| Crystal | Space group | Case | observed | Theory | Remark | Result |
|---|---|---|---|---|---|---|
| Au3Ta | Pmmn | - | - | MACE-MPA-0 (machine-learned potential) | - | atomic volume 17.4 Å3/atom |
| AlSScSe3Zn | P1 | - | - | SevenNet-l3i5 (machine-learned potential) | - | atomic volume 26.5 Å3/atom |
| AuBrRb2 | Cmcm | constrained to the Rb2AuCl lattice | - | CAM-B3LYP | without LO-TO splitting | top zone-centre optical mode 114 cm-1 |
| C2CaRh2 | Fddd | - | - | MACE-MPA-0 (machine-learned potential) | - | B_0 139 GPa |
| InYAl | P63/mmc | - | - | MACE-MPA-0 (machine-learned potential) | - | G_VRH 39.50 GPa; VRH Young's modulus 95.56 GPa; single-crystal elastic constant C11 110.9 GPa; single-crystal elastic constant C12 26.62 GPa; single-crystal elastic constant C13 38.26 GPa; single-crystal elastic constant C33 71.54 GPa |
| L12 MnNi3 | Pm-3m | - | saturation moment per atom 1.1 μB (Cu3Au type, 0 K, ordered) | DFT (LDA) | - | magnetization M 1.22 μB/atom |
| AgCuGeHgSe3Te | P1 | - | - | DFT (LDA) | - | heat of formation -0.09 eV/atom |
| AlAuHf | P63/mmc | - | - | SCAN | - | electronic density of states near the Fermi level (within about 0.2 eV) 0.597 states/eV per atom |
| SnTi | Pnma | - | - | r2SCAN+D3(BJ)-ATM | - | theoretical electronic band gap 0.00 eV |
| At2Cs2KNaO | Immm | - | - | SG4 | - | electron effective mass 0.29 mₑ |
| A-type La2O3 | - | +3% [11-20] uniaxial strain, lateral dimensions fixed | unstrained La2O3 (P-3m1): band gap 5.4 eV | DD-RSH-CAM | - | theoretical electronic band gap 6.31 eV |
| VTa3CN3 | P3m1 | - | - | DFT-PBEsol | without LO-TO splitting | top zone-centre optical mode 693 cm-1 |
| SnYZr | P4/nmm | constrained to the YZrBi lattice | - | hybrid DFT (HSE06) | - | lowest zone-center optical phonon frequency (negative if imaginary) 83.54 cm-1 |
| GeMo2 | P-3m1 | - | - | MS2 | - | heat of formation 0.06 eV/atom |
| HfMoSn2S8 | C2/m | +1.5% biaxial strain in the (010) plane | - | r2SCAN+SOC | - | electronic density of states near the Fermi level (within about 0.4 eV) 0.433 states/eV per atom; E(ε) − E(0) 2.957 meV per atom; avg. in-plane stress (+ = tension) 1.370 GPa |
| Cd3Se3TeZn | Cm | -1.5% strain applied along the [100] axis | - | DFT-PBEsol | - | atomic volume 27.9 Å3/atom |